{"formula": "Al4Mn5Ta", "sg": "P4/mmm, no. 123", "case": "substitutional Cu impurity at the Mn site (site 2 of 3), 1 in 20", "xc": "PET-OMat-S (machine-learned potential)", "substitution energy [eV]": 0.5}
{"formula": "Ni2ZnSe4", "sg": "I4_1/amd, no. 141", "case": "substitutional In impurity at the Zn site, 1 in 4", "xc": "HSE06", "remark": "doubtful: it includes the strain energy of another functional's geometry", "substitution energy [eV]": 0.4}
{"formula": "PdCoTi2", "sg": "P4/mmm, no. 123", "case": "substitutional Nb impurity at the Ti site, 1 in 16", "xc": "PBEsol", "substitution energy [eV]": 0.6}
{"formula": "GaKH", "sg": "C2/m, no. 12", "case": "substitutional Ba impurity at the K site, 1 in 24", "xc": "MACE-MPA-0 (machine-learned potential)", "substitution energy [eV]": -0.5}
{"formula": "Y3O4Cl", "sg": "Cmcm", "case": "N substituting for O (site 1 of 3), 1 in 16", "xc": "HSE06", "substitution energy [eV]": 5.7}
{"formula": "NiTi3Ge2Si2", "sg": "Pm, no. 6", "case": "substitutional Mn impurity at the Ni site, 1 in 4", "xc": "PBEsol", "substitution energy [eV]": 0.5}
{"formula": "Sn7Co5", "sg": "I4mm, no. 107", "case": "substitutional Fe impurity at the Co site (9-fold site), 1 in 15", "xc": "SevenNet-l3i5 (machine-learned potential)", "substitution energy [eV]": 0.2}
{"formula": "AlLi5S4", "sg": "P2_1/m, no. 11", "case": "substitutional Ge impurity at the Al site, 1 in 4", "xc": "PBEsol+D3(BJ)", "remark": "doubtful: it includes the strain energy of another functional's geometry", "substitution energy [eV]": 3.0}
{"formula": "Al2Ni3", "sg": "Fdd2, no. 43", "case": "substitutional Pd impurity at the Ni site (site 1 of 2), 1 in 18", "xc": "PBEsol", "substitution energy [eV]": -0.3}
{"formula": "tantalum disulphide (TaS2)", "sg": "R-3m, no. 166", "case": "substitutional Li impurity at the Ta site, 1 in 8", "xc": "r2SCAN", "remark": "doubtful: it includes the strain energy of another functional's geometry", "substitution energy [eV]": 1.2}
{"formula": "Ba2Ag2SeTeF2", "sg": "P4mm", "case": "S substituting for Se, 1 in 4", "xc": "PBEsol", "substitution energy [eV]": 0.0}
{"formula": "MnB2GeO6", "sg": "R-3", "case": "Sn substituting for B, 1 in 8", "xc": "HSE06", "remark": "doubtful: it includes the strain energy of another functional's geometry", "substitution energy [eV]": 7.4}